Calculated properties

| formula | space group | theory | result |
|---|---|---|---|
| As1 Se1 Y2 | P4/mmm, #123 | r2SCAN | electric field gradient Vzz at As 0.88 ×10²¹ V/m²; asymmetry parameter of the electric field gradient at As 0.00; magnitude of e²qQ/h at the As site 6.61 MHz; highest-frequency As NQR line 3.30 MHz; electric field gradient Vzz at Se -1.57 ×10²¹ V/m²; asymmetry parameter of the electric field gradient at Se 0.00 |
| Ag1 Br4 Na1 Pb1 | Imma, #74 | HSE06 | theoretical minimum direct band gap 3.84 eV; theoretical energy gap including spin-orbit interaction 3.22 eV; theoretical minimum direct band gap with spin-orbit coupling 3.39 eV |
| C1 F1 La2 | R3m, #160 | r2SCAN | per-atom electron population of the occupied F(2p) states 5.6; occupied F 2p band center relative to the Fermi level -7.44 eV |
| Co1 In1 S3 Zr1 | Cmcm, #63 | r2SCAN | density-of-states mass of conduction electrons 1.7 mₑ; effective density of states for electrons at T = 300 K 5.7e+19 cm^-3; E(next same-spin CB) − E(lowest CB) 0.04 eV; hole effective mass 0.69 mₑ; hole density-of-states effective mass 1.0 mₑ; effective valence band density of states (300 K) 2.6e+19 cm^-3 |